When a Ca vacancy (V_Ca) in Ca3Al2Si3O12 in Ia-3d, cubic is calculated with r²SCAN with HSE06 band edges (remark: further charges may be stable), the emission width at 300 K (electron capture at charge -1) is 0.79 eV.
We ran r²SCAN+rVV10 with HSE06 band edges on Cl substituting for S (Cl_S) in 2H-molybdenum disulfide (under the most favorable growth conditions for the defect) (remark: further charges may be stable; The perfect crystal gains by a distortion that a defect or a carrier set off in another calculation, so it is probably unstable at 0 K, and these numbers are for the undistorted form) and found that its formation energy with Fermi level at valence band top (charge +1) is 0.52 eV and its formation energy with Fermi level at valence band top (charge -1) is 2.99 eV.
We ran r²SCAN on the (104) surface of Sc4RuPt3 in P4/mmm (ending in Sc4RuPt3 over Sc4RuPt3) and found that its outer atoms move out from slab middle (Sc) is 0.03 Å, its outer atoms move out from slab middle (Pt) is -0.19 Å and its outer atoms move out from slab middle (Ru) is -0.17 Å.
When the (10-11) surface plane of beryllium in P6_3/mmc, hexagonal (Be termination above Be) is calculated with r²SCAN, the tensile surface stress averaged over directions is 2.2 N/m.
When the (100) surface plane of B2 PdCu (Pd termination above Cu and, on the other side, Cu termination above Pd) is calculated with r²SCAN, the mean surface energy is 1.90 J/m² and the mean tensile surface stress averaged over directions is 1.9 N/m.
When Cr diffusing interstitially in α-quartz silica (q=+2, unpaired electrons: 4) is calculated with CCSD(T) embedded in RPA+ (remark: this method missed its lab check), the migration barrier (along [0 0 1]) is 0.47 eV.
When the (010) surface plane of CeReB4 in Pbam, orthorhombic (2 B termination above Ce) is calculated with r²SCAN, the tensile surface stress averaged over directions is 2.4 N/m.
When interstitial H in CdGeN2 in Pna21 (in the growth that favours it most) is calculated with r²SCAN with HSE06 band edges, the formation energy with Fermi level in mid gap is 0.33 eV.
When the (101) surface plane of Al2BiAs in I-42d, tetragonal (a half-occupied layer of Al termination above Bi, from the bulk band edges) is calculated with r²SCAN+rVV10, the ionization energy is 5.2 eV.
We ran r²SCAN on the (310) surface of Bi2W2O9 in Pbcn (ending in O (out of 3 O) over O, W, Bi, O, 2 O, 2 O (out of 3 O) and O) and found that its filled surface states above valence top is 0.31 eV and its tensile surface stress averaged over directions is -0.2 N/m.
When the (0001) surface of MnSn in P6/mmm (ending in Mn3Sn over 2 Sn) is calculated with r²SCAN, the work function is 4.4 eV.
When the (10-14) surface of Li2Ta4O11 in R-3c (ending in O (out of TaO2) over Li, TaO (out of TaO2) and O, from the bulk band edges) is calculated with r²SCAN, the ionization energy is 6.3 eV.
We ran r²SCAN on the (001) surface plane of Hf2Pt2InSb in I-42d, tetragonal (a half-occupied layer of Pt termination above Hf2InSb, from the bulk band edges) and found that its ionization energy is 4.7 eV.
When the (0001) surface plane of NiMnF6 in R-3, rhombohedral (a half-occupied layer of Ni termination above 3 F, from the bulk band edges) is calculated with r²SCAN+U, the ionization energy is 10.4 eV.
When Zn substituting for Cu (Zn_Cu) in MgCuP in Pnma, orthorhombic (under the most favorable growth conditions for the defect) is calculated with r²SCAN with HSE06 band edges (remark: further charges may be stable), the formation energy with Fermi level at valence band top (charge +1) is 0.44 eV and the formation energy with Fermi level at valence band top (charge 0) is 0.93 eV.
We ran r²SCAN with HSE06 band edges on interstitial H in Ca2MgWO6 in P21/c (in the growth that favours it most) (remark: further charges may be stable) and found that its formation energy with Fermi level at valence band top (charge +1) is -2.00 eV, its formation energy with Fermi level at valence band top (charge 0) is 1.81 eV and its formation energy with Fermi level at valence band top (charge -1) is 6.88 eV.
We ran r²SCAN with HSE06 band edges on antisite Ta on the Sc sublattice (Ta_Sc) in scandium tantalate in Pnc2, orthorhombic (remark: further charges may be stable) and found that its zero phonon line (hole capture at charge +1) is 4.31 eV, its relaxation energy (hole capture at charge +1) is 0.82 eV, its mean phonon energy (hole capture at charge +1) is 84 meV, its lower bound on the Huang Rhys factor (hole capture at charge +1) is 9.7, its classical barrier to nonradiative capture (hole capture at charge +1) is 3.75 eV and its emission peak if radiative (hole capture at charge +1) is 3.50 eV.
When the (101) surface plane of PuRh2Si2 in I4/mmm, tetragonal (Pu termination above Rh and, on the other side, Rh termination above Si) is calculated with r²SCAN, the mean surface energy is 1.98 J/m² and the mean tensile surface stress averaged over directions is 1.1 N/m.
We ran HSE on Si diffusing interstitially in ordered zincblende InGaAs2 (q=+2) and found that its migration barrier (within the (0 0 1) plane) is 0.89 eV.
When the (121) surface plane of LuAP in Imma, orthorhombic (2 O termination above O, from the bulk band edges) is calculated with r²SCAN, the electron affinity is 1.9 eV.
When Sm substituting for Na (Sm_Na) in Na2UF8 in I4/mmm, tetragonal (under the most favorable growth conditions for the defect) is calculated with r²SCAN with HSE06 band edges (remark: further charges may be stable), the formation energy with Fermi level at valence band top (charge +2) is -4.19 eV, the formation energy with Fermi level at valence band top (charge +1) is -1.23 eV and the formation energy with Fermi level at valence band top (charge 0) is 2.18 eV.
We ran r²SCAN+rVV10 with HSE06 band edges on F substituting for S (F_S) in Janus SnSeS (under the most favorable growth conditions for the defect) (remark: further charges may be stable) and found that its formation energy with Fermi level in mid gap is 0.44 eV.
When the (10-10) surface of LaMg2 in P63/mmc (ending in La2Mg over 2 Mg) is calculated with r²SCAN, the surface energy is 0.8 J/m2.
We ran r²SCAN+rVV10 on the (10-1) surface plane of Sr3Ge2As4 in P2_1/c, monoclinic (Ge termination above GeAs, from the bulk band edges) and found that its electron affinity is 3.0 eV.
When Mn substituting for W (Mn_W) in SrWON2 in P1, triclinic (on the 1a site, fractional coordinates 0.1, 0.16, 0.61) is calculated with DD-RSH-CAM (remark: further charges may be stable), the transition level above valence band (-1/-2) is 0.85 eV and the transition level below conduction band (-1/-2) is 0.67 eV.
We ran r²SCAN+rVV10 on GeAs4Te7 in P-3m1, trigonal and found that its energy of formation is 0.0 eV/atom.
We ran r²SCAN on a single silicon impurity atom in FeIr3 in Pm-3m, cubic (remark: it replaces Ir; with a chemical potential of -0.03 eV for the replaced atom) and found that its heat of solution from its element is -0.66 eV.
When the (001) surface plane of La15GdO24 in C2, monoclinic (La4O6 termination above LaO3, from the bulk band edges) is calculated with HSE, the electron affinity is 0.1 eV.
When a random alloy of Pt0.762Hf0.238Se2 in P-3m1 is calculated with r²SCAN+rVV10, the mixing energy is 39.3 meV/atom, the interaction parameter is 0.650 eV per shared site, the density is 8.44 g/cm³ and the volume above Vegard's law is 3.5 %.
When PtCr2O8 in C2/m, monoclinic is calculated with r²SCAN+rVV10, the exfoliation energy is 20.1 meV/Å², the exfoliation energy is 42 meV/atom and the layer ionisation energy is 8.11 eV.
When N substituting for S (N_S) in AgMg2GaS4 in I-42m, tetragonal is calculated with r²SCAN with HSE06 band edges (remark: further charges may be stable), the zero phonon line (electron capture at charge 0) is 2.16 eV, the relaxation energy (electron capture at charge 0) is 0.37 eV, the mean phonon energy (electron capture at charge 0) is 43 meV, the lower bound on the Huang Rhys factor (electron capture at charge 0) is 8.8, the classical barrier to nonradiative capture (electron capture at charge 0) is 2.15 eV and the emission peak if radiative (electron capture at charge 0) is 1.79 eV.
We ran r²SCAN on famatinite-type Cu3AsSe4 and found that its nearest neighbours (Cu–Se) is 2.38 Å and its nearest neighbours (As–Se) is 2.45 Å.